First-principles data

At the PET-OMAD-S (machine-learned potential) level, Ga2TlAg3S6 [I-4] (on the lattice of Ag3TlGa2Se6) shows a bulk modulus of 30 GPa.
According to MACE-MPA-0 (machine-learned potential), CdBeSi2As4 [I-4] has a bulk modulus of 70 GPa.
According to MACE-MPA-0 (machine-learned potential), Ga3InP2Sb2 [Cmm2] (on the lattice of InAl3P2Sb2) has a bulk modulus of 61 GPa.
At the r²SCAN+D3(BJ) level, CBr2OS [P21/c] shows a bulk modulus of 9 GPa.